Simulation summary

Task: estimate the hybrid DFT (HSE06) result for the point defect Nb_{Hf} in monoclinic hafnium dioxide in P21/c (energetically preferred configuration in each charge state) (remark: not checked against measurements).
Answer: minimum eigenvalue of the elastic dipole tensor P(q = +1), electron chemical potential at the VBM (positive for a defect that expands the host) -8.3 eV, intermediate principal value of the elastic dipole tensor (positive = expansive) for charge state +1, Fermi level at the VBM -4.5 eV and maximum principal elastic dipole, charge +1, E_F − E_VBM = 0 (positive for expansion) -2.1 eV

Task: estimate the DFT (r2SCAN) result for the Zn_{Si}–Zn_{Si} complex in c-elemental silicon (energetically preferred configuration in each charge state).
Answer: minimum eigenvalue of the elastic dipole tensor P(q = -1), electron chemical potential at the VBM (positive for a defect that expands the host) -4.6 eV, intermediate principal value of the elastic dipole tensor (positive = expansive) for charge state -1, Fermi level at the VBM 3.4 eV and maximum principal elastic dipole, charge -1, E_F − E_VBM = 0 (positive for expansion) 10.1 eV

Task: estimate the DFT (r2SCAN) result for Be on Si's site next to interstitial F in 4H-SiC in P63mc (in its lowest form at each charge) (remark: not checked against measurements).
Answer: lowest eigenvalue of the elastic dipole tensor in charge state 0 (positive for lattice expansion) 5.0 eV, middle principal value of the elastic dipole tensor P_ij at q = 0 (positive = expands the crystal) 10.4 eV and largest principal value of the elastic dipole tensor in charge state 0 (positive for lattice expansion) 22.5 eV

Task: estimate the hybrid DFT (HSE06) result for the H_{i}–Zn_{Sn} complex in rutile stannic oxide (energetically preferred configuration in each charge state) (remark: the supercell may bias an open shell's anisotropy; not checked against measurements).
Answer: lowest eigenvalue of the elastic dipole tensor in charge state 0 (positive for lattice expansion) -1.9 eV, middle principal value of the elastic dipole tensor P_ij at q = 0 (positive = expands the crystal) 3.3 eV and largest principal value of the elastic dipole tensor in charge state 0 (positive for lattice expansion) 12.9 eV

Q: What does hybrid DFT (HSE06) give for the Na_{Zn}–Al_{Zn} complex in wurtzite zinc(II) oxide (energetically preferred configuration in each charge state) (remark: not checked against measurements)?
A: The lowest eigenvalue of the elastic dipole tensor in charge state 0 (positive for lattice expansion) is 0.0 eV, the middle principal value of the elastic dipole tensor P_ij at q = 0 (positive = expands the crystal) is 0.9 eV and the largest principal value of the elastic dipole tensor in charge state 0 (positive for lattice expansion) is 2.3 eV.